Calculated properties

BeZnTe2 (space group P3m1), neutral Zn-on-Te antisite (next to 1 Be and 3 Zn), 36-atom cell, from the pure elements | DFT (PBEsol) | E_form 3.2 eV
RhPd4Cu5 intermetallic (space group P4/mmm), neutral antisite copper on the palladium sublattice (CuPd) (site 1 of 2), 40-atom host supercell, chemical potentials taken from the elemental phases | r2SCAN+rVV10 (remark: doubtful: it includes the strain energy of another functional's geometry) | E_form 0.2 eV
cobalt palladium arsenide CoPd5As (space group P4/mmm), neutral cobalt vacancy (VCo), 28-atom host supercell, chemical potentials taken from the elemental phases | SevenNet-0 (machine-learned potential) | E_form 0.3 eV
platinum cadmium phosphide Pt5CdP (space group P4/mmm), neutral antisite cadmium on the phosphorus sublattice (CdP), 28-atom host supercell, chemical potentials taken from the elemental phases | DFT (PBEsol) | E_form 3.9 eV
Ga5Al2Sb7 (space group R3m), neutral Al-on-Sb antisite (site 6 of 7), 42-atom cell, from the pure elements | PBEsol+D3(BJ) (remark: doubtful: it includes the strain energy of another functional's geometry) | E_form 1.8 eV
La3Ag5Zn6 intermetallic (space group C2/m), neutral zinc vacancy (VZn) (8-fold site), 28-atom host supercell, chemical potentials taken from the elemental phases | HSE06 hybrid DFT (remark: doubtful: it includes the strain energy of another functional's geometry) | E_form 1.2 eV
calcium lanthanum telluride CaLa6Te8 (space group I4/mmm), neutral calcium interstitial (Ca_i), 30-atom host supercell, chemical potentials taken from the elemental phases | DFT (PBEsol) (remark: doubtful) | E_form -1.6 eV
Zn3SSe2 (space group P3m1), neutral interstitial hydrogen atom (H_i), 36-atom host supercell, chemical potentials taken from the elemental phases | r2SCAN+D4 | E_form 2.5 eV
In4Ga3P2As5 (space group R3m), neutral phosphorus interstitial (P_i), 42-atom host supercell, chemical potentials taken from the elemental phases | DFT-LDA (remark: doubtful: it includes the strain energy of another functional's geometry) | E_form 1.8 eV
HfRh4Zn2Ga intermetallic (space group P4/mmm), neutral hafnium vacancy (VHf), 32-atom host supercell, chemical potentials taken from the elemental phases | DFT (PBEsol) | E_form 5.0 eV
Ta2NbB6 (space group P-31m), neutral B vacancy, 27-atom cell, from the pure elements | PET-OMat-S (machine-learned potential) | E_form 0.3 eV
cadmium oxide CdO (space group P63mc), neutral oxygen vacancy (VO) (site 1 of 2), 32-site supercell, μ_O at the O-rich limit | r2SCAN+D3(BJ) | E_form 2.7 eV